Relaxed structures from a DFT study of Mo on N's site in free-standing monolayer h-BN

They can include metastable forms and reference structures, such as a clean host or a free molecule. Learned potentials proposed many of the starting structures, and made any amorphous part.

A slab (B81MoN80, charge +2, net moment 1 μB), relaxed in r2SCAN+rVV10:
162
Lattice="22.4948 0 0 -11.2474 19.4811 0 0 0 16" pbc="T T F"
N -1.26 3.669 7.181
B 19.962 4.383 7.228
N -2.511 5.798 7.238
B 12.528 17.26 7.24
N -9.949 18.72 7.191
N 18.743 3.622 7.347
B 17.473 4.351 7.349
N 17.488 5.782 7.308
B -1.255 6.518 7.28
B 16.231 6.505 7.333
B 18.727 6.52 7.276
N -3.755 7.949 7.29
N -1.25 7.944 7.302
N 16.241 7.941 7.326
B -2.504 8.672 7.297
B 14.988 8.66 7.345
B 17.486 8.669 7.308
N -5 10.105 7.312
N -2.498 10.106 7.316
N 14.994 10.1 7.337
B -3.75 10.827 7.316
B -1.247 10.829 7.341
B 13.744 10.815 7.349
B 16.244 10.821 7.32
N -6.246 12.263 7.315
N -3.746 12.268 7.325
N 13.748 12.259 7.333
B -4.995 12.984 7.318
B -2.495 12.99 7.343
B 12.5 12.969 7.344
B 15.001 12.973 7.315
N -7.49 14.419 7.299
N -4.994 14.429 7.321
N 12.502 14.419 7.322
B -6.239 15.141 7.305
B 13.76 15.122 7.289
B -3.742 15.151 7.346
N -8.731 16.571 7.251
N -6.242 16.591 7.312
B -7.48 17.3 7.292
B 5.014 -0.002 7.438
B 7.505 0.001 7.44
B 10 0.003 7.432
B 12.497 0.005 7.435
N 9.994 1.445 7.447
N 12.497 1.447 7.435
N 14.999 1.45 7.444
B 11.243 2.168 7.44
B 13.739 2.172 7.43
B 16.231 2.18 7.44
B -1.307 2.302 7.365
N 11.242 3.608 7.44
N 13.743 3.611 7.416
N 16.243 3.615 7.4
B 12.488 4.333 7.421
B 14.982 4.339 7.394
B 0.005 4.367 7.382
N 0 5.782 7.354
N 12.491 5.772 7.412
N 14.99 5.776 7.369
B 1.256 6.508 7.429
B 11.24 6.492 7.426
B 13.736 6.497 7.384
N 1.251 7.938 7.407
N 11.242 7.934 7.416
N 13.742 7.936 7.372
B 0.003 8.668 7.355
B 2.504 8.663 7.434
B 9.993 8.652 7.429
B 12.491 8.655 7.388
N 0.003 10.104 7.362
N 2.502 10.102 7.419
N 4.999 10.097 7.448
N 7.497 10.096 7.445
N 9.995 10.096 7.418
N 12.494 10.097 7.376
B 1.255 10.827 7.391
B 3.753 10.823 7.431
B 6.249 10.817 7.444
B 8.747 10.813 7.429
B 11.245 10.811 7.392
N -1.245 12.269 7.354
N 1.256 12.269 7.394
N 3.755 12.267 7.427
N 6.252 12.264 7.441
N 8.749 12.26 7.426
N 11.248 12.258 7.38
B 0.006 12.991 7.378
B 2.505 12.99 7.413
B 5.003 12.985 7.438
B 7.501 12.977 7.439
B 9.999 12.97 7.405
N -2.494 14.433 7.356
N 0.007 14.434 7.388
N 2.508 14.435 7.42
N 5.008 14.433 7.448
N 10.003 14.423 7.413
B 11.256 15.121 7.363
B -1.244 15.155 7.379
B 1.256 15.156 7.409
B 3.755 15.153 7.44
N -3.745 16.596 7.368
N -1.244 16.598 7.396
N 1.258 16.6 7.42
N 11.259 16.585 7.36
B -4.988 17.314 7.363
B -2.493 17.318 7.396
B 0.005 17.32 7.414
B 2.503 17.321 7.439
N -7.49 18.754 7.364
N -4.997 18.759 7.415
N -2.498 18.762 7.423
N 0.004 18.763 7.426
N 2.507 18.766 7.445
B -11.157 19.363 7.371
B -8.712 19.466 7.39
B 14.993 0.007 7.458
B 17.487 0.009 7.498
N 4.982 1.439 7.514
N 7.49 1.443 7.475
N 17.504 1.455 7.49
N 20.023 1.46 7.521
B 6.245 2.164 7.509
B 8.745 2.166 7.467
B 18.71 2.204 7.473
N 6.236 3.603 7.531
N 8.74 3.606 7.478
B 7.494 4.328 7.502
B 9.991 4.329 7.456
N 2.487 5.76 7.508
N 4.989 5.764 7.53
N 7.49 5.767 7.496
N 9.991 5.77 7.452
B 3.747 6.491 7.505
B 6.245 6.49 7.502
B 8.743 6.491 7.467
N 3.745 7.93 7.471
N 6.244 7.93 7.479
N 8.743 7.932 7.454
B 4.999 8.655 7.466
B 7.495 8.652 7.459
N 7.506 14.429 7.452
B 6.253 15.145 7.463
B 8.754 15.131 7.451
N 3.761 16.602 7.451
N 6.263 16.6 7.486
N 8.762 16.596 7.498
B 5.002 17.318 7.474
B 7.501 17.304 7.502
B 10.014 17.266 7.482
N 5.01 18.769 7.484
N 7.513 18.768 7.508
N 10.026 18.775 7.526
B 8.731 19.471 7.48
N 2.46 1.421 7.607
B 3.742 2.16 7.575
N 1.211 3.584 7.603
N 3.729 3.596 7.599
B 2.492 4.325 7.572
B 4.995 4.327 7.555
B 1.23 2.154 7.756
Mo -0.58 1.112 8.819

A slab (B81MoN80, charge +2, net moment 5 μB), relaxed in r2SCAN+rVV10:
162
Lattice="22.4948 0 0 -11.2474 19.4811 0 0 0 16" pbc="T T F"
N 12.497 5.773 6.849
B 11.248 6.495 6.843
N 11.248 7.937 6.839
N 13.746 7.937 6.849
B 10 8.657 6.843
B 12.496 8.657 6.843
B 7.507 0.002 6.939
B 10 0.002 6.886
B 12.495 0.002 6.878
B 14.989 0.002 6.917
N 7.499 1.445 6.938
N 9.998 1.445 6.882
N 12.497 1.445 6.875
N 14.996 1.445 6.918
B 8.755 2.168 6.901
B 11.248 2.168 6.87
B 13.741 2.168 6.887
N 8.749 3.609 6.889
N 11.248 3.609 6.861
N 13.746 3.609 6.878
N 16.244 3.609 6.945
B 7.509 4.335 6.91
B 10.001 4.332 6.864
B 12.494 4.333 6.859
B 14.987 4.335 6.898
N 7.5 5.773 6.889
N 9.999 5.773 6.852
N 14.995 5.773 6.882
N 17.494 5.773 6.946
B 6.259 6.499 6.904
B 8.753 6.496 6.861
B 13.742 6.496 6.856
B 16.237 6.5 6.899
N -3.751 7.936 6.92
N 3.751 7.936 6.92
N 6.251 7.937 6.881
N 8.749 7.937 6.851
N 16.245 7.937 6.879
B -2.505 8.664 6.92
B 0 8.664 6.933
B 2.505 8.664 6.918
B 5.006 8.662 6.887
B 7.503 8.659 6.859
B 14.992 8.659 6.859
B 17.49 8.662 6.889
N -5 10.1 6.875
N -2.5 10.099 6.892
N 0 10.098 6.898
N 2.501 10.099 6.889
N 5.001 10.1 6.871
N 7.5 10.1 6.857
N 9.998 10.1 6.85
N 12.497 10.1 6.851
N 14.996 10.1 6.86
B -3.752 10.824 6.879
B -1.251 10.825 6.886
B 1.251 10.825 6.884
B 3.752 10.824 6.874
B 6.252 10.821 6.863
B 8.75 10.818 6.858
B 11.248 10.817 6.859
B 13.746 10.818 6.863
B 16.244 10.821 6.87
N -6.25 12.265 6.882
N -3.75 12.265 6.876
N -1.25 12.264 6.873
N 1.251 12.264 6.87
N 3.751 12.265 6.868
N 6.25 12.265 6.87
N 8.749 12.264 6.879
N 11.248 12.264 6.888
N 13.746 12.264 6.887
B -4.999 12.984 6.886
B -2.5 12.987 6.875
B 0 12.988 6.868
B 2.5 12.987 6.867
B 5 12.984 6.872
B 7.499 12.98 6.885
B 9.998 12.976 6.902
B 12.498 12.976 6.908
B 14.997 12.98 6.899
N -7.499 14.429 6.936
N -5.001 14.43 6.905
N -2.501 14.431 6.879
N 0 14.43 6.867
N 2.501 14.431 6.869
N 5.001 14.43 6.887
N 7.5 14.429 6.917
N 9.999 14.427 6.95
B -6.246 15.144 6.938
B -3.748 15.15 6.899
B 3.748 15.15 6.882
B 6.247 15.144 6.915
B -1.249 15.152 6.874
B 1.25 15.152 6.868
N -3.751 16.596 6.916
N -1.25 16.596 6.879
N 1.251 16.596 6.872
N 3.752 16.596 6.895
N 6.252 16.595 6.949
B -2.497 17.317 6.899
B 0 17.317 6.874
B 2.497 17.317 6.884
B 4.994 17.313 6.929
N -2.5 18.761 6.906
N 0 18.761 6.876
N 2.501 18.761 6.89
N 5.001 18.762 6.949
B 5.016 -0.001 7.033
B 17.479 -0.001 7.007
N 5.001 1.444 7.044
N 17.494 1.444 7.021
B 6.265 2.171 6.978
B 16.23 2.171 6.958
N 6.251 3.609 6.96
B 5.019 4.34 6.992
B 17.477 4.34 6.981
N -2.501 5.773 7.024
N 2.502 5.773 7.026
N 5.002 5.773 6.952
B -1.257 6.508 7.01
B 1.258 6.508 7.01
B 3.763 6.504 6.962
B 18.732 6.504 6.96
N -1.251 7.934 6.953
N 1.251 7.934 6.953
N 12.497 14.427 6.959
B 8.746 15.135 6.959
B 11.248 15.129 6.99
B 13.75 15.134 6.977
N -8.748 16.592 7.044
N -6.251 16.595 6.976
N 8.748 16.592 7.023
B -7.489 17.302 7.033
B -4.993 17.313 6.956
B 7.489 17.302 7.007
N -5 18.761 6.976
B 3.786 2.179 7.107
B 18.709 2.179 7.09
N 3.753 3.61 7.078
N 18.743 3.609 7.067
B 2.53 4.354 7.097
B 19.965 4.354 7.092
N 0 5.772 7.059
N 11.248 16.591 7.077
B 9.991 17.277 7.095
B 12.503 17.277 7.107
N -7.498 18.759 7.081
N 7.499 18.76 7.055
N 2.501 1.437 7.214
N 19.994 1.437 7.198
N -1.245 3.612 7.2
N 1.245 3.612 7.203
B 0 4.364 7.154
N -9.991 18.761 7.215
N 9.991 18.761 7.202
B -8.718 19.464 7.171
B 8.718 19.464 7.152
B 1.357 2.227 7.338
B 21.138 2.226 7.331
B 11.247 19.355 7.338
Mo -0.004 1.446 9.161

A slab (B81MoN80, charge +2, net moment 3 μB), relaxed in r2SCAN+rVV10:
162
Lattice="22.4948 0 0 -11.2474 19.4811 0 0 0 16" pbc="T T F"
N 4.998 14.428 6.944
B 6.248 15.147 6.948
B 14.993 0.001 6.994
N 7.504 1.443 7.012
N 10.001 1.442 6.984
N 12.499 1.442 6.991
N 14.998 1.442 7.03
B 6.263 2.167 7.024
B 8.754 2.165 6.982
B 11.251 2.166 6.985
B 13.749 2.164 7.02
N 6.256 3.61 6.989
N 8.754 3.608 6.965
N 11.252 3.607 6.989
N 13.751 3.607 7.048
B 5.013 4.337 7.022
B 7.507 4.333 6.965
B 10.005 4.329 6.975
B 12.5 4.328 7.025
N 5.005 5.776 7
N 7.504 5.774 6.957
N 10.003 5.773 6.98
N 12.502 5.772 7.044
B 3.757 6.501 7.044
B 6.257 6.496 6.968
B 8.753 6.495 6.967
B 11.252 6.496 7.017
N 3.752 7.938 7.026
N 6.252 7.939 6.965
N 8.753 7.938 6.975
N 11.252 7.937 7.034
B 5.001 8.659 6.985
B 7.503 8.661 6.966
B 10.004 8.658 7.008
N 2.499 10.098 7.043
N 5 10.101 6.976
N 7.501 10.102 6.97
N 10.001 10.102 7.024
B 3.749 10.822 6.996
B 6.251 10.821 6.965
B 8.75 10.822 6.996
N 1.248 12.262 7.046
N 3.748 12.263 6.979
N 6.249 12.264 6.958
N 8.751 12.265 7.004
B 2.499 12.983 6.999
B 4.997 12.984 6.956
B 7.499 12.984 6.974
N -0.002 14.428 7.046
N 2.498 14.428 6.98
N 7.498 14.427 6.97
B 1.246 15.148 7.002
B 8.745 15.141 7.019
B 3.747 15.15 6.953
N -1.252 16.593 7.048
N 1.248 16.593 6.987
N 3.748 16.593 6.951
N 6.248 16.593 6.951
N 8.745 16.587 7.022
B -0.002 17.316 7.007
B 2.498 17.314 6.967
B 4.995 17.314 6.958
B 7.493 17.31 6.994
N -2.501 18.758 7.039
N -0.001 18.758 6.992
N 2.498 18.758 6.975
N 4.997 18.759 6.99
B -1.248 19.479 7.002
B 1.248 19.479 6.983
B 7.5 0.001 7.056
B 17.486 0 7.051
N 5.011 1.445 7.095
N 17.496 1.442 7.12
B 16.243 2.164 7.097
N 3.761 3.614 7.106
N 16.25 3.606 7.15
B 14.999 4.33 7.109
N 2.507 5.778 7.131
N 15 5.77 7.136
B 13.751 6.492 7.097
N 1.25 7.93 7.148
N 13.75 7.936 7.116
B 2.501 8.655 7.069
B 12.499 8.657 7.084
N 0 10.095 7.137
N 12.5 10.101 7.107
B 1.248 10.818 7.074
B 11.25 10.823 7.076
N -1.251 12.262 7.124
N 11.249 12.266 7.103
B -2.501 12.985 7.145
B -0.002 12.986 7.072
B 10.001 12.984 7.059
N -2.502 14.429 7.124
N 10 14.431 7.08
B -1.251 15.149 7.072
N -3.753 16.596 7.132
B -2.502 17.315 7.072
B 9.987 17.292 7.121
N -5.001 18.761 7.129
N 7.492 18.757 7.055
B 5.005 0.004 7.169
B 3.783 2.179 7.153
B 2.523 4.346 7.188
B 17.495 4.327 7.242
B 1.254 6.492 7.2
B 16.247 6.491 7.194
N 16.249 7.934 7.198
B -4.996 8.654 7.222
B -2.499 8.653 7.238
B 0.001 8.655 7.181
B 14.999 8.658 7.163
N -4.997 10.098 7.211
N -2.498 10.096 7.201
N 14.998 10.1 7.176
B -6.249 10.821 7.2
B -3.748 10.821 7.2
B -1.249 10.818 7.155
B 13.75 10.821 7.156
N -6.249 12.266 7.21
N -3.75 12.264 7.184
N 13.747 12.266 7.186
B -7.499 12.988 7.217
B -4.998 12.986 7.2
B 12.497 12.984 7.17
N -5.002 14.431 7.2
N 12.495 14.431 7.224
B 11.247 15.145 7.183
B -6.251 15.152 7.237
B -3.751 15.152 7.154
N -6.254 16.599 7.246
B -4.999 17.317 7.171
N 9.975 18.743 7.158
B 8.718 19.472 7.189
N 2.534 1.456 7.324
B 18.734 2.163 7.257
N 18.748 3.6 7.33
N 0.004 5.76 7.327
N 17.498 5.767 7.252
B -3.748 6.488 7.288
B -1.249 6.489 7.318
N -3.746 7.929 7.255
N -1.247 7.928 7.25
N -7.502 14.434 7.251
B 13.744 15.149 7.278
N 11.245 16.599 7.252
B -7.498 17.316 7.309
N -7.504 18.767 7.295
B 2.52 0.015 7.396
N 19.987 1.43 7.356
N 1.274 3.626 7.385
B 0.009 4.332 7.45
B 19.992 4.32 7.42
N -2.495 5.76 7.356
N -8.756 16.603 7.358
B 12.489 17.304 7.4
N -10.016 18.787 7.546
B 11.172 19.415 7.479
B 1.356 2.223 7.6
N -1.241 3.582 7.576
B 21.196 2.135 7.693
Mo 0.183 1.254 9.056

A slab (B81MoN80, net moment 3 μB), relaxed in r2SCAN+rVV10:
162
Lattice="22.4948 0 0 -11.2474 19.4811 0 0 0 16" pbc="T T F"
B 9.997 0 6.83
B 12.498 0 6.832
N 9.997 1.443 6.83
N 12.498 1.443 6.832
B 11.248 2.164 6.823
N 8.747 3.607 6.847
N 11.248 3.607 6.816
N 13.748 3.607 6.849
B 9.997 4.329 6.821
B 12.498 4.329 6.822
N 9.998 5.772 6.81
N 12.498 5.772 6.81
B 8.747 6.493 6.823
B 11.248 6.493 6.802
B 13.748 6.493 6.823
N 6.248 7.936 6.849
N 8.748 7.937 6.81
N 11.248 7.937 6.796
N 13.748 7.936 6.81
N 16.247 7.936 6.848
B 7.498 8.658 6.822
B 9.998 8.658 6.802
B 12.498 8.658 6.801
B 14.998 8.658 6.821
N -4.998 10.101 6.83
N -2.499 10.099 6.85
N 4.999 10.101 6.832
N 7.498 10.101 6.817
N 9.998 10.102 6.81
N 12.497 10.102 6.809
N 14.997 10.101 6.815
B -6.248 10.823 6.822
B -3.748 10.822 6.83
B -1.249 10.821 6.84
B 1.25 10.821 6.841
B 3.749 10.822 6.832
B 6.248 10.823 6.824
B 8.748 10.824 6.822
B 11.248 10.824 6.823
B 13.747 10.824 6.82
N -6.249 12.267 6.829
N -3.749 12.266 6.817
N -1.25 12.265 6.813
N 1.25 12.265 6.814
N 3.75 12.266 6.82
N 6.249 12.266 6.833
N 8.748 12.267 6.849
N 13.747 12.267 6.846
B -4.999 12.988 6.829
B -2.499 12.987 6.812
B 0 12.987 6.808
B 2.5 12.987 6.815
B 5 12.988 6.833
N -5 14.432 6.847
N -2.5 14.431 6.812
N 0 14.43 6.801
N 2.5 14.431 6.815
B -3.75 15.153 6.838
B -1.25 15.152 6.807
B 1.25 15.152 6.808
B 3.751 15.153 6.842
N -1.25 16.595 6.813
N 1.251 16.595 6.814
B -2.501 17.317 6.838
B 0 17.317 6.813
B 2.501 17.317 6.842
N -2.501 18.76 6.848
N 0 18.76 6.818
B 7.496 0 6.895
B 14.999 0 6.899
N 7.497 1.443 6.898
N 14.998 1.443 6.901
B 8.747 2.164 6.856
B 13.748 2.164 6.858
N 6.249 3.608 6.946
N 16.247 3.608 6.948
B 7.497 4.328 6.881
B 14.998 4.328 6.882
N 4.999 5.772 6.947
N 7.498 5.772 6.858
N 14.998 5.772 6.859
N 17.496 5.772 6.947
B 6.248 6.493 6.881
B 16.248 6.493 6.882
N -3.748 7.936 6.9
N -1.249 7.933 6.947
N 1.249 7.933 6.947
N 3.749 7.936 6.9
B -4.998 8.657 6.856
B -2.498 8.656 6.897
B 0 8.656 6.918
B 2.499 8.656 6.897
B 4.998 8.657 6.858
N 0 10.099 6.861
N 2.499 10.099 6.851
N 11.248 12.267 6.859
B -7.498 12.989 6.855
B 7.499 12.989 6.859
B 9.998 12.989 6.882
B 12.497 12.989 6.88
N -7.499 14.431 6.897
N 5 14.432 6.852
N 7.499 14.431 6.902
N 9.998 14.431 6.947
N 12.497 14.431 6.946
B -6.25 15.154 6.894
B 6.25 15.154 6.899
N -6.251 16.597 6.944
N -3.751 16.596 6.858
N 3.751 16.596 6.863
N 6.251 16.597 6.948
B -5.001 17.318 6.916
B 5.001 17.318 6.92
N -5.002 18.761 6.944
N 2.502 18.76 6.852
N 5.002 18.76 6.948
B 4.997 0.001 7.037
B 17.499 0.001 7.039
N 5.001 1.444 7.045
N 17.494 1.443 7.047
B 6.248 2.164 6.959
B 16.247 2.164 6.962
B 4.999 4.329 7.002
B 17.497 4.329 7.004
N -2.501 5.773 7.046
N 2.501 5.773 7.046
B -3.748 6.493 6.961
B -1.249 6.491 7.038
B 1.25 6.491 7.038
B 3.749 6.493 6.961
B -8.748 15.153 6.959
B 8.749 15.153 6.962
B 11.248 15.152 7.003
N -8.747 16.593 7.044
N 8.748 16.593 7.047
B -7.5 17.318 7.036
B 7.5 17.318 7.039
N 3.754 3.61 7.127
N 18.742 3.61 7.128
N 0 5.768 7.12
N 11.248 16.59 7.127
N -7.501 18.762 7.119
N 7.502 18.761 7.121
B 3.755 2.165 7.17
B 18.74 2.165 7.171
B -2.502 4.334 7.171
B 2.503 4.334 7.17
B -9.995 17.311 7.169
B 9.996 17.311 7.17
B 0 4.333 7.31
B -8.744 19.479 7.31
B 8.745 19.479 7.31
N 2.519 1.447 7.375
N 19.977 1.447 7.375
N -1.262 3.622 7.375
N 1.263 3.622 7.375
N -9.991 18.741 7.374
N 9.992 18.741 7.375
B 1.324 2.207 7.72
B 21.172 2.207 7.719
B 11.248 19.396 7.719
Mo 0 1.443 9.204

A slab (B81MoN80, charge +1, net moment 2 μB), relaxed in r2SCAN+rVV10:
162
Lattice="22.4948 0 0 -11.2474 19.4811 0 0 0 16" pbc="T T F"
B 7.505 0.001 7.018
B 10 0.001 7.018
B 12.497 0.001 7.045
N 9.997 1.444 7.026
N 12.495 1.444 7.024
N 14.992 1.444 7.048
B 11.245 2.167 7.023
B 13.74 2.167 7.021
N 11.244 3.609 7.029
N 13.742 3.609 7.002
N 16.24 3.611 7.013
B 12.491 4.332 7.015
B 14.987 4.334 6.997
B 17.481 4.339 7.04
N 12.493 5.774 7.023
N 14.992 5.775 6.992
N 17.491 5.777 7.023
B 13.741 6.497 7.008
B 16.238 6.5 7
N 13.743 7.939 7.019
N 16.243 7.94 7
B -5.003 8.662 7.019
B 14.992 8.661 7.007
N -4.999 10.102 7.013
N 14.994 10.103 7.013
B -6.25 10.822 7.004
B -3.748 10.822 7.034
B 13.744 10.822 7.043
N -6.248 12.265 6.997
N -3.747 12.264 7.017
N 13.745 12.267 7.049
B -7.497 12.982 7.013
B -4.997 12.984 6.993
B -2.496 12.985 7.039
N -7.497 14.427 7.003
N -4.997 14.429 6.976
N -2.496 14.429 7.018
B -6.245 15.147 6.975
B -3.745 15.149 6.986
B 13.751 15.14 7.048
B -1.246 15.15 7.045
N -8.744 16.588 7.035
N -6.247 16.594 6.969
N -3.747 16.594 6.979
N -1.246 16.594 7.027
B -7.49 17.309 7.004
B -4.993 17.315 6.978
B -2.495 17.316 7
N -4.995 18.76 7.006
N -2.497 18.76 7.004
N 0.002 18.759 7.033
B 5.013 0.001 7.059
B 14.994 0.002 7.098
N 5 1.443 7.129
N 7.498 1.444 7.054
N 17.484 1.446 7.115
B 6.254 2.167 7.117
B 8.749 2.167 7.052
B 16.231 2.17 7.051
N 8.745 3.609 7.083
N 18.735 3.616 7.112
B 7.499 4.331 7.145
B 9.995 4.331 7.065
N -2.506 5.779 7.147
N 9.995 5.773 7.09
B 8.747 6.495 7.146
B 11.244 6.496 7.064
B 18.737 6.503 7.068
N -3.751 7.939 7.056
N 11.244 7.938 7.086
B -2.5 8.658 7.103
B 9.996 8.658 7.14
B 12.493 8.659 7.058
N -2.497 10.098 7.081
N 12.495 10.103 7.075
B -1.248 10.821 7.118
B 11.246 10.821 7.132
N -1.247 12.263 7.091
B 0.003 12.986 7.122
B 12.497 12.983 7.107
N 0.004 14.429 7.096
N 12.496 14.432 7.119
B 1.253 15.151 7.126
N 1.254 16.595 7.098
B -9.985 17.292 7.128
B 0.003 17.316 7.051
B 2.501 17.317 7.124
N -9.974 18.744 7.14
N -7.49 18.758 7.055
N 2.502 18.76 7.086
B 17.489 0.006 7.2
B 18.711 2.18 7.157
N 6.246 3.607 7.177
B 19.972 4.349 7.193
N 7.496 5.772 7.18
B -1.253 6.495 7.224
B 6.25 6.493 7.24
N -1.249 7.931 7.181
N 8.746 7.937 7.171
B 0.001 8.656 7.222
B 7.499 8.658 7.221
N 0.001 10.096 7.183
N 7.499 10.101 7.24
N 9.997 10.102 7.167
B 1.251 10.821 7.209
B 8.748 10.821 7.219
N 1.252 12.264 7.18
N 3.752 12.265 7.249
N 11.247 12.267 7.158
B 2.502 12.986 7.206
B 9.999 12.984 7.229
N 2.504 14.431 7.184
B 11.25 15.144 7.223
B 3.752 15.152 7.216
N 3.755 16.597 7.189
B 5 17.318 7.224
N 5.003 18.763 7.172
B -8.716 19.473 7.178
N 2.509 1.43 7.345
N 19.963 1.456 7.312
B 3.764 2.164 7.261
N 3.748 3.601 7.348
B 5.004 4.329 7.27
N -0.002 5.761 7.349
N 4.998 5.768 7.29
B 3.751 6.489 7.329
N 1.249 7.929 7.293
N 3.748 7.93 7.305
N 6.248 7.935 7.252
B 2.501 8.656 7.288
B 5 8.656 7.278
N 2.5 10.097 7.257
N 5 10.099 7.274
B 3.751 10.821 7.262
B 6.25 10.822 7.265
N 6.252 12.267 7.278
N 8.75 12.267 7.252
B 5.001 12.987 7.267
B 7.501 12.987 7.283
N 5.004 14.433 7.266
N 7.504 14.436 7.315
N 10.002 14.434 7.278
B 8.753 15.15 7.333
B 6.251 15.152 7.3
N 6.256 16.601 7.302
N 11.252 16.601 7.277
N 7.506 18.768 7.325
B 19.976 0.017 7.405
N -1.272 3.627 7.379
B 2.505 4.322 7.442
N 2.496 5.76 7.39
B 1.251 6.492 7.352
N 8.759 16.605 7.404
B 7.499 17.317 7.355
B 10.009 17.306 7.429
B -0.007 4.333 7.459
B -11.168 19.416 7.461
B 21.14 2.223 7.581
N 1.242 3.581 7.587
N 10.02 18.792 7.559
B 1.301 2.134 7.685
Mo -0.186 1.25 9.031

A slab (B81MoN80, charge +1), relaxed in r2SCAN+rVV10:
162
Lattice="22.4948 0 0 -11.2474 19.4811 0 0 0 16" pbc="T T F"
N 2.551 1.418 7.144
N 17.475 1.438 7.138
N 19.945 1.417 7.125
N 5.022 1.439 7.164
N 7.509 1.441 7.192
N 10.001 1.442 7.198
N 12.495 1.442 7.19
N 14.987 1.441 7.169
B 3.791 2.16 7.179
B 6.27 2.165 7.192
B 8.757 2.166 7.2
B 11.248 2.166 7.196
B 13.738 2.166 7.182
B 16.226 2.165 7.165
B 18.705 2.159 7.154
N 6.256 3.609 7.234
N 8.752 3.61 7.218
N 11.248 3.61 7.208
N 13.743 3.61 7.198
N 16.24 3.608 7.203
B 7.508 4.334 7.249
B 10.001 4.334 7.23
B 12.494 4.334 7.219
B 14.987 4.334 7.222
N -4.993 18.755 7.227
N -2.496 18.756 7.229
N 0 18.756 7.23
N 2.497 18.755 7.219
N 4.994 18.754 7.211
B -6.234 19.474 7.212
B -3.74 19.477 7.209
B -1.246 19.479 7.216
B 1.247 19.478 7.21
B 3.741 19.477 7.192
B 6.235 19.473 7.193
N 3.757 3.601 7.321
N 18.739 3.6 7.293
B 5.016 4.331 7.307
B 17.48 4.331 7.276
N 7.502 5.775 7.303
N 9.999 5.777 7.269
N 12.496 5.777 7.257
N 14.993 5.775 7.274
N 17.491 5.769 7.345
B 8.753 6.5 7.309
B 11.248 6.5 7.286
B 13.742 6.5 7.287
B 16.238 6.497 7.328
N 11.248 7.943 7.336
N 13.745 7.941 7.336
N -3.748 16.591 7.309
N -1.249 16.59 7.299
N 1.25 16.59 7.298
N 3.748 16.591 7.306
B -4.994 17.311 7.296
B -2.496 17.312 7.276
B 0 17.312 7.274
B 2.497 17.311 7.271
B 4.995 17.311 7.289
N -7.49 18.754 7.302
N 7.491 18.753 7.288
B -8.726 19.467 7.348
B 8.727 19.467 7.335
N 5.004 5.769 7.377
B 3.762 6.493 7.444
B 6.258 6.497 7.36
B 18.733 6.493 7.416
N -3.752 7.93 7.436
N 6.252 7.937 7.404
N 8.751 7.941 7.359
N 16.243 7.937 7.37
B 5.005 8.659 7.442
B 7.503 8.663 7.399
B 10 8.665 7.37
B 12.496 8.665 7.358
B 14.992 8.663 7.369
B 17.49 8.659 7.41
N -5.001 10.099 7.427
N 7.501 10.105 7.433
N 9.999 10.108 7.417
N 12.496 10.108 7.405
N 14.994 10.105 7.405
B -6.252 10.825 7.42
B -3.751 10.82 7.44
B 6.253 10.825 7.449
B 8.751 10.829 7.44
B 11.248 10.831 7.431
B 13.744 10.83 7.42
N -6.252 12.269 7.43
N -3.75 12.262 7.427
N -1.25 12.258 7.437
N 1.25 12.258 7.444
N 3.75 12.262 7.446
B -7.501 12.993 7.442
B -5 12.986 7.418
B -2.5 12.982 7.415
B 0 12.981 7.421
B 2.5 12.982 7.426
B 5 12.986 7.437
N -7.503 14.44 7.443
N -4.999 14.429 7.394
N -2.499 14.425 7.377
N 0 14.424 7.377
N 2.5 14.425 7.384
N 5 14.429 7.406
B -3.748 15.147 7.36
B -1.249 15.146 7.351
B 1.25 15.146 7.353
B 3.748 15.147 7.366
B 6.248 15.15 7.409
B -6.247 15.15 7.401
N -6.247 16.594 7.361
N 6.248 16.594 7.359
B -7.492 17.311 7.384
B 7.493 17.311 7.379
B 1.39 2.121 7.481
B 21.104 2.12 7.469
N -1.25 3.579 7.53
N 1.25 3.579 7.542
B 0 4.332 7.494
B 2.534 4.329 7.474
B 19.962 4.329 7.453
N -2.504 5.758 7.476
N 0 5.758 7.528
N 2.504 5.758 7.497
B -1.256 6.49 7.51
B 1.256 6.49 7.521
N -1.251 7.924 7.505
N 1.251 7.924 7.515
N 3.752 7.93 7.464
B -2.504 8.654 7.471
B 0 8.652 7.505
B 2.504 8.654 7.49
N -2.501 10.093 7.463
N 0 10.09 7.486
N 2.501 10.093 7.482
N 5.002 10.099 7.457
B -1.25 10.817 7.465
B 1.251 10.817 7.473
B 3.752 10.82 7.463
N 6.252 12.269 7.454
N 8.751 12.274 7.468
N 11.248 12.276 7.473
N 13.744 12.275 7.451
B 7.501 12.993 7.461
B 9.999 12.997 7.486
B 12.496 12.997 7.478
N 7.503 14.44 7.456
N 10 14.446 7.515
N 12.495 14.446 7.509
B -8.751 15.164 7.477
B 8.751 15.164 7.483
B 11.248 15.168 7.537
N -8.754 16.616 7.474
N 8.754 16.616 7.474
B -10 17.343 7.549
B 10 17.342 7.547
N 11.247 16.623 7.581
N -10.001 18.811 7.594
N 10 18.811 7.589
B 0 0.063 7.793
Mo -0.006 2.123 8.875
